## Ta4N5 (I4/m, No. 87), C_N (4-fold site), 1 in every 20 substituted
DFT (PBEsol) results
density of states within about 0.4 eV of the Fermi level: 0.192 states/eV per atom

## TiSe2 (P63/mmc, No. 194), two-dimensional structure, layer count 2
r²SCAN+D3(BJ) results
cleavage energy: 0.44 J/m²

## Ca5Ag (C2/m, No. 12)
r2SCAN meta-GGA results
density of states within about 0.2 eV of the Fermi level: 0.982 states/eV per atom

## Cu4MnSe4 (001) (I-42m, No. 121), 16.7-Å-thick slab
HSE06 hybrid DFT results
largest spin moment on one atom: 4.143 μB

## KTlCu2Cl4 (I222)
HSE06 hybrid DFT results
calculated smallest direct gap: 4.124 eV

## EuTiO3Cl, thin (100)-oriented layer, ~9 Å thick
HSE06 hybrid DFT results
net magnetic moment: 1.00 μB per atom

## Co7PdMn4Ga4 (Fd-3m, No. 227), distant dopant pair
DFT (PBEsol) results
remark: doubtful
density of states within about 0.4 eV of the Fermi level: 0.603 states/eV per atom

## SbSeCl (C2/m), sheet, 2 layers
HISS results
calculated band gap: 1.91 eV